First-principles data

When gold(I) sulfide [Pn-3m] is calculated with r2SCAN, the shear modulus (Hill average) is 3.85 GPa, the Young's modulus (Hill average) is 11.36 GPa, the elastic constant C11 is 81.77 GPa, the elastic constant C12 is 77.66 GPa and the elastic constant C44 is 5.85 GPa.
We ran EAM (force field) on bcc tungsten (+2% (111) biaxial strain, out-of-plane dimension fixed) and found that its energy relative to the unstrained cell is 27.66 meV/atom and its mean in-plane stress, positive in tension is 14.31 GPa.
When blue gold (AuIn2) ((111)-plane biaxial strain: +2%) is calculated with RPBE, the density of states within about 0.2 eV of the Fermi level is 0.377 states/eV per atom, the mean Fermi velocity is 11.22 10⁵ m/s and the mean in-plane stress, positive in tension is 1.393 GPa.
When Ti2CuAl [I4/mmm] is calculated with PET-OMat-S (machine-learned potential), the formation energy is -0.24 eV per atom.
We ran LDA on NaAs3 [R-3m] (remark: without LO-TO splitting) and found that its highest zone-center phonon is 326 cm⁻¹.
When Nb2MoRu [P4/mmm] is calculated with PBE, the formation energy is -0.23 eV per atom.
When Al2PSb [P3m1] (-1.5% biaxial strain in the (0001) plane) is calculated with HSE06, the calculated smallest direct gap is 0.915 eV.
We ran SCAN on WSi3C4 [P3m1] and found that its density of states within about 0.2 eV of the Fermi level is 0.232 states/eV per atom.
We ran GLLB-SC on AlB2N3 [I-4m2] (+1% biaxial strain in the (100) plane) (remark: doubtful) and found that its hole mass (harmonic mean over directions) is 0.703 m_e.
As measured, Li (Im-3m) has a Poisson's ratio of 0.36 (bcc, 298 K). When lithium [Im-3m] (body-centred cubic before optimization) is calculated with PBEsol, the Poisson's ratio (Hill average) is 0.360.
When unstrained AlN (P63mc) is measured, the shear modulus is 131 GPa and the C13 is 98.9 GPa (single crystal, ultrasonic pulse-echo). When unstrained AlN (hexagonal, P63mc) is measured, the Young's modulus is 350 GPa (ceramic, approximate) and the C12 is 140 GPa (single crystal, extracted by fitting measured SAW data, surface acoustic wave velocities). When unstrained AlN (wurtzite, P63mc) is measured, the C11 is 402.5 GPa. When wurtzite AlN [P63mc] (+0.5% biaxial strain in the (0001) plane) is calculated with PBEsol, the shear modulus (Hill average) is 118.6 GPa, the Young's modulus (Hill average) is 296.1 GPa, the elastic constant C11 is 371.2 GPa, the elastic constant C12 is 130.2 GPa and the elastic constant C13 is 105.4 GPa.
In the lab, SiC (α, P63mc) shows a Young's modulus of 420 GPa (ceramic, pressureless sintered, about 96-99% dense, with sintering additives). In the lab, unstrained SiC (phase not stated) shows a shear modulus of 192 GPa (ceramic, armour-grade tile, density 3.154 g/cm3, ultrasonic). When 2H-silicon carbide ((0001)-plane biaxial strain: +1.5%) is calculated with PBEsol, the shear modulus (Hill average) is 179.9 GPa, the Young's modulus (Hill average) is 414.8 GPa, the elastic constant C11 is 462.7 GPa, the elastic constant C12 is 83.67 GPa and the elastic constant C13 is 45.51 GPa.